Calculated properties

chlorinated rutile TiO2(110), with 2.6 terminal Cl and 2.6 bridging Cl per nm², surface Ti atom (bonded to 5 O, and to Br of the adsorbate; 2.4 Å below the adsorbate-free surface's top heavy atom) beside reacted HBr (split into Br (on Ti) and H (on O)), θ = 0.87 nm⁻² / HSE06 ΔSCF on r2SCAN+rVV10 geometries (remark: its lab check passed, but had no case like this; its calibration, in a metal, may not carry over; other products may be lower; less sure, as electrons probably drifted into a level that the hole pulls down; less sure for a transition metal in a compound) / Ti 2p3/2 binding energy (referenced to the vacuum level of the adsorbate-free surface, calibrated to one measured line): 464.49 eV